Formula & Space group & Case & Theory & Remark & Result \\
\hline
alpha-quartz silica & - & Si-site Tc, spin-polarized, total moment 1 μB at charge state +2 and 2 μB at charge state +1 & DD-r²SCAN & - & (2+/+) defect level above the top of the valence band 1.69 eV; (2+/+) defect level below the bottom of the conduction band 8.89 eV \\
amorphous Si3N4 with 4.3 F and 4.3 NH per nm² & - & etch step (*N)SiF3 + CHF3(g) → *N(CHF2) + SiF4(g) (CHF3 breaking the last Si-N back bond; once the site has reacted with 2 HF), at the Si that starts bonded to F at 1.57, F at 1.58, F at 1.58 and N at 1.67 Å, whose 1.67 Å bond breaks, 1.16 nm² cell & transition-state theory on RPBE//r²SCAN+rVV10 & r2SCAN+rVV10 missed its lab check on barriers; its edge-sharing tetrahedra may be unusually reactive; one patch of a glass that a learned potential made; one site of one small amorphous model; the surface is metastable, as it has a lower form & log10 reaction rate (s⁻¹ per free site, from gas, 1 Torr, 25 °C) -52.0; log10 reaction rate (s⁻¹ per free site, from gas, 1 Torr, 250 °C) -29.4; log10 reaction rate (s⁻¹ per free site, from gas, 1 Torr, 600 °C) -17.2 \\
θ-alumina & C2/m & Al vacancy next to Al-site Mg, charge -1, spin 3/2, on the Al site with 4 O at a mean 1.77 Å and the Al site with 6 O at a mean 1.93 Å, about Cs symmetry, nucleus: Al with 6 O at 1.85 to 1.95 Å, part of the defect, 3.6 Å from the atom with the most spin & HSE06 & the ground state is unsure; the isotropic part lacks core polarization & isotropic component of the aluminum-27 hyperfine interaction -3.61 MHz; ²⁷Al dipolar hyperfine coupling b (A$_∥$ = a$_{iso}$ + 2b) -0.26 MHz \\
Si$_{0.5}$Ge$_{0.5}$(100)-(2×1) with one F per dimer atom & - & etch step (*Ge)2SiF2 + F2(g) → (*Ge)SiF3 + *GeF (F2 breaking the Si-Ge back bond; once the site has reacted with 1 F2), four-coordinate silicon site, initial bond distances 1.58 and 1.59 Å to fluorine, 2.37 and 2.37 Å to germanium, 1.22 nm² cell & rev-vdW-DF2//r²SCAN+rVV10 & not checked against measurements; one random arrangement of the alloy & binding energy of the reactant on the surface before reaction (negative if bound) -0.14 eV \\
Os-substituted 2H-MoSe$_2$ (P63/mmc, 4.17% of Mo replaced, N_Os = 6.7×10²⁰ cm⁻³) & - & bulk layered host, neutral dopants in periodic supercell geometry, lattice held at undoped r2SCAN+rVV10 values, site sym. mm2, w/o SOC & HSE06 on r²SCAN+rVV10 geometries & not checked against measurements; another form is close in energy, and other methods may prefer it; other states lie between the host-like edges & calculated ΔE$_g$ on doping (host-like band edges) 0.026 eV; calculated E$_g$ between filled and empty bands (doped supercell, sampled k-points) 0.890 eV \\
amorphous InGaZnO$_4$ slab bearing 6.9 OH per square nanometer of surface & - & band of the bend of OH bonded to Ga and In (mixed with the bend of OH bonded to two Zn; the 3rd highest in wavenumber of 3 such; 2 modes per cell) at the reacting site before the step O-H* + O-SiH2(NEt2)* → (O)2SiH2* + HNEt2 (earlier: SiH2(NEt2)2 binds at O-H and loses NEt2 as HNEt2), simulation cell of 1.2 nm² & rev-vdW-DF2 & not checked against measurements; one small patch, and a learned potential made the glass & infrared intensity per cell for polarization perpendicular to the surface 21 km/mol \\
O atom adsorbed on the Al-terminated Ni$_2$Al$_3$(10$\bar{1}$1) surface & - & - & optB88-vdW//rev-vdW-DF2 & the same calculation in rev-vdW-DF2 missed its lab check & formation energy relative to H$_2$O(g) and H$_2$(g) -2.34 eV \\
elementary step WF$_6$* → WF$_5$* + F* on the Si termination of tetragonal WSi$_2$(112) at 4.8 nm⁻² I precoverage & - & A = 1.24 nm² & harmonic transition-state theory on rev-vdW-DF2 & this method missed its lab check on clean surfaces' barriers; the surface itself rearranges; the layer rearranges into a higher form than its reference, and a lower one may exist; the barrier may be far too high, as the top wasn't joined to the reactant; no saddle, as the path falls straight to the products; may be too fast, as any rise to the separated fragments isn't counted & decadic logarithm of the forward rate coefficient in s⁻¹ at 200 °C 3.3; decadic logarithm of the forward rate coefficient in s⁻¹ at 300 °C 4.8; decadic logarithm of the forward rate coefficient in s⁻¹ at 400 °C 5.8; log10 of the unblocked reaction probability per gas-surface encounter at 300 °C (no blocking by the layer) -9.0 \\